Formula, Space group, System, Theory, Remark, ¹⁷O HFC principal value A_ii (lowest in magnitude) [MHz], ¹⁷O HFC principal value A_ii (second largest in magnitude) [MHz], Largest-magnitude principal value of the ¹⁷O hyperfine tensor [MHz], Core-polarisation term of the isotropic ¹⁷O HFCC [MHz]
quartz (silica), P3221, "complex formed by an oxygen self-interstitial and a germanium-for-silicon substitution, charge +2, spin 1, about C1 symmetry, nucleus: O with 1 O at 1.22 Å and 1 Si at 1.93 Å, 1.22 Å from the atom with the most spin", hybrid DFT (HSE06), -, 26.0, -59.9, -91.7, 54.1
α-Al2O3, R-3c, "C on O's site, charge -1, spin 1/2, about C2 symmetry, nucleus: O with 4 Al at 1.84 to 1.99 Å, 2.79 Å from the atom with the most spin, mean of 2 alike", hybrid DFT (HSE06), -, -1.73, -1.78, -7.13, 1.13
monoclinic gallium(III) oxide, -, "complex formed by an oxygen self-interstitial and an oxygen self-interstitial, charge -1, spin 1/2, about Ci symmetry, nucleus: O with 1 O at 1.30 Å and 1 Ga at 1.97 Å, part of the defect and with the most spin, mean of 2 alike", hybrid DFT (HSE06), this charge is never the stable one, 37.6, 41.1, -207, 67.4
HfO2 (hafnia), Pca21, "oxygen–hafnium divacancy, charge -3, spin 1/2, on the O site with 3 Hf at a mean 2.10 Å, about C1 symmetry, nucleus: O with 4 Hf at 2.11 to 2.30 Å, 2.22 Å from the atom with the most spin", hybrid DFT (HSE06), the electron may be partly the host's own, -16.5, -16.8, -33.0, 3.39
InGaZnO4 (IGZO), P2/m, "complex formed by a nitrogen-for-oxygen substitution and a lithium-for-zinc substitution, Ga and Zn ordered in rows, charge +1, spin 1/2, on the O site with 2 Ga and 2 Zn at a mean 2.03 Å, about C1 symmetry, nucleus: O with 2 Ga at 1.89 to 1.90 Å, 1 Li at 2.00 Å and 1 Zn at 2.21 Å, 3.35 Å from the atom with the most spin", hybrid DFT (HSE06), this charge is never the stable one, -3.68, -3.71, -11.4, 2.03
hafnon (hafnium silicate), -, "vacancy on the silicon sublattice, charge -2, spin 1, about C2 symmetry, nucleus: O with 1 Si at 1.62 Å and 2 Hf at 2.25 to 2.27 Å, 2.22 Å from the atom with the most spin, mean of 2 alike", hybrid DFT (HSE06), this charge is never the stable one, -32.5, -32.7, -53.2, 4.98